formula & space group & system & method & remark & net p spin on the atom (in its PAW sphere) [electrons] \\
\hline
monoclinic HfO$_{2}$ & - & Fe interstitial, charge +1, spin 3/2, about Ci symmetry, nucleus: O with 1 Fe at 2.04 Å and 3 Hf at 2.12 to 2.16 Å, 2.04 Å from the atom with the most spin, mean of 2 alike & hybrid DFT (HSE06) & - & 0.027 \\
α-quartz SiO$_{2}$ & P3$_{2}$21 & Na interstitial, charge 0, spin 1/2, about C1 symmetry, nucleus: O with 2 Si at 1.60 to 1.76 Å and 1 Na at 2.42 Å, 1.76 Å from the atom with the most spin & hybrid DFT (HSE06) & this charge is never the stable one & 0.082 \\
sapphire (Al$_{2}$O$_{3}$) & - & vacancy on the O sublattice neighboring Al-site Ge, charge 0, spin 1/2, about C1 symmetry, nucleus: O with 4 Al at 1.85 to 1.97 Å, 3.91 Å from the atom with the most spin & hybrid DFT (HSE06) & - & 0.023 \\
beta-Si$_{3}$N$_{4}$ & - & vacancy on the N sublattice neighboring Si-site Al, charge +1, spin 1/2, on the N site with 3 Si at a mean 1.73 Å, about Cs symmetry, nucleus: N with 3 Si at 1.69 to 1.77 Å, 1.69 Å from the atom with the most spin & hybrid DFT (HSE06) & this charge is never the stable one & 0.029 \\